Simulation summary

Calculations on As$_{2}$FeMnO$_{6}$ (Cm) (biaxially strained by +0.5% in the (001) plane) with DFT (PBE) yield a length of lattice vector a of 5.883 angstrom, a cell length b of 5.587 angstrom, a c-axis lattice parameter of 8.168 angstrom, a density ρ of 4.431 g/cc, a ⟨d$_{NN}$⟩ of 1.862 angstrom and a smallest first-neighbour distance of arsenic of 1.840 angstrom. With DFT (PBE), we obtain for In2AuSn (P3m1) (remark: doubtful) a length of lattice vector a of 3.621 angstrom and a c-axis lattice parameter of 9.142 angstrom. Calculations on FeMnNi$_{9}$Pt (P3m1) with DFT (PBEsol) yield a length of lattice vector a of 5.004 angstrom, a c-axis lattice parameter of 6.130 angstrom, a density ρ of 10.42 g/cc, a ⟨d$_{NN}$⟩ of 2.464 angstrom, a smallest first-neighbour distance of nickel of 2.436 angstrom and a maximum distance from Ni to its first-shell neighbors of 2.542 angstrom. Calculations on ordered Pd$_{2}$Ge$_{0.5}$Si$_{0.5}$ (Pmmn) (at p = 4 GPa) with r2SCAN meta-GGA yield a length of lattice vector a of 4.295 angstrom, a cell length b of 5.548 angstrom, a c-axis lattice parameter of 7.170 angstrom, a density ρ of 10.23 g/cc, a ⟨d$_{NN}$⟩ of 2.488 angstrom and a smallest first-neighbour distance of palladium of 2.387 angstrom. Calculations on Fe$_{5}$Pt$_{2}$Ru (Cmmm) with DFT (PBE) yield a length of lattice vector a of 7.425 angstrom, a cell length b of 7.554 angstrom, a c-axis lattice parameter of 3.761 angstrom, a density ρ of 12.13 g/cc, a ⟨d$_{NN}$⟩ of 2.630 angstrom and a smallest first-neighbour distance of platinum of 2.633 angstrom. Calculations on Ca$_{2}$LaNbO$_{6}$ (Pmm2) with DFT (PBEsol) yield a length of lattice vector a of 3.894 angstrom, a cell length b of 7.775 angstrom, a c-axis lattice parameter of 5.621 angstrom, a density ρ of 3.982 g/cc and a ⟨d$_{NN}$⟩ of 2.046 angstrom. With DFT (PBEsol), we obtain for ordered AlIn$_{0.5}$Ga$_{0.5}$O$_{3}$ (R3) (at p = 2 GPa) a length of lattice vector a of 5.021 angstrom, a c-axis lattice parameter of 13.37 angstrom, a density ρ of 5.707 g/cc, a ⟨d$_{NN}$⟩ of 1.917 angstrom, a smallest first-neighbour distance of aluminum of 1.884 angstrom and a maximum distance from Al to its first-shell neighbors of 1.999 angstrom. Calculations on CuAu-ordered In$_{0.5}$Ga$_{0.5}$Sb with r2SCAN meta-GGA yield a length of lattice vector a of 4.483 angstrom, a c-axis lattice parameter of 6.362 angstrom, a density ρ of 5.559 g/cc, a ⟨d$_{NN}$⟩ of 2.718 angstrom, a smallest first-neighbour distance of gallium of 2.686 angstrom and a maximum distance from Ga to its first-shell neighbors of 2.686 angstrom.